Task: estimate the an optimally tuned hybrid (PBE-based) result for BaGe2O5 (space group Cmce).
Answer: optimally tuned α_SR 28.5 % and ⟨r²⟩ − ⟨r⟩² of the Wannier function used for tuning 0.83 Å²

Task: estimate the r2SCAN result for yttrium hafnium oxide (Y2HfO5) (space group Pnma).
Answer: V/N 14 Å³/atom

Task: estimate the r2SCAN+rVV10 result for lead(II) oxide (space group Ibam).
Answer: formation enthalpy -1.3 eV atom⁻¹
Measurements on PbO (litharge, P4/nmm) find a formation enthalpy of -217.3 kJ/mol (298 K).

Task: estimate the r2SCAN+U result for gallium vanadate (space group P3_121).
Answer: formation enthalpy -2.2 eV atom⁻¹

Task: estimate the r2SCAN+rVV10 result for RbHf2TaN4 (space group P-6m2).
Answer: V/N 13 Å³/atom

Q: What does r2SCAN+U give for magnesium manganese oxide (Mg3MnO4) (space group Pm-3m)?
A: The V/N is 10 Å³/atom.

Q: What does r2SCAN give for scandium titanium nitride (ScTiN) (space group Cmmm)?
A: The theoretical electronic band gap is 0.0 eV.

Q: What does r2SCAN give for calcium zinc oxide (Ca3ZnO4) (space group P2/m)?
A: The D_calc is 3.85 g cm⁻³, the energy relative to competing phases is 60 meV atom⁻¹ and the cohesive energy is 5.15 eV atom⁻¹.

Task: estimate the r2SCAN result for the (110) surface of Mg15BeSnSi15As24P8 (space group P1).
Answer: γ_surf 0.8 J/m^2

Task: estimate the PBEsol result for LaNi2Ir3 intermetallic (space group P6/mmm).
Answer: V/N 16 Å³/atom

Task: estimate the HSE06 result for thallium yttrium oxide (TlYO3) (space group Ibca).
Answer: V/N 15 Å³/atom

Q: What does r2SCAN+rVV10 give for zinc tin sulfide (Zn5SnS6) (space group C2/m)?
A: The formation enthalpy is -0.9 eV atom⁻¹.

Task: estimate the r2SCAN result for Hf5Ge4 (space group P41212).
Answer: D_calc 11.76 g cm⁻³, energy relative to competing phases -30 meV atom⁻¹, cohesive energy 6.02 eV atom⁻¹ and N(E_F) 0.54 per eV per atom

Q: What does r2SCAN give for aluminum ruthenium oxide (AlRuO4) (space group Cmmm)?
A: The D_calc is 5.44 g cm⁻³, the energy relative to competing phases is 26 meV atom⁻¹ and the cohesive energy is 5.51 eV atom⁻¹.

Task: estimate the r2SCAN+U result for a (110)-oriented Ba9Ca3La4Fe8O30 surface (space group P1).
Answer: γ_surf 1.0 J/m^2

Q: What does r2SCAN give for manganese cobalt germanide (Mn2Co3Ge) (space group Cmmm)?
A: The formation enthalpy is -0.2 eV atom⁻¹.

Task: estimate the DD-RSH-CAM with spin-orbit coupling result for lithium copper aluminum sulfide (LiCuAl2S4) (space group I-4).
Answer: theoretical electronic band gap 4.6 eV

Task: estimate the r2SCAN+rVV10 result for Ti4TaWRe2Cd2 (space group P4mm).
Answer: compression modulus 151 GPa

Task: estimate the r2SCAN+rVV10 result for an Ag_i center in HgIn2SnSe2S4 (space group I4_1/amd) (remark: may include the filling of a band).
Answer: binding energy for single-Ag insertion 0.19 eV

Q: What does r2SCAN give for NiPtSn2 intermetallic (space group P-3m1)?
A: The shear modulus μ is 52 GPa and the Young's modulus E is 138 GPa.

Task: estimate the HSE06 result for DyUO4 (space group Fd-3m) (remark: 4f levels left out).
Answer: theoretical electronic band gap 2.5 eV

Q: What does r2SCAN give for titanium vanadium phosphide (TiVP4) (space group Cm)?
A: The D_calc is 4.26 g cm⁻³, the energy relative to competing phases is 115 meV atom⁻¹, the cohesive energy is 4.49 eV atom⁻¹ and the N(E_F) is 0.40 per eV per atom.

Q: What does r2SCAN give for the (112) face of potassium lanthanum indium oxide (KLa2InO5) (space group I4/mcm)?
A: The γ_surf is 0.9 J/m^2.

Q: What does r2SCAN give for Fe4AlSi3 (space group R3)?
A: The shear modulus μ is 117 GPa and the Young's modulus E is 289 GPa.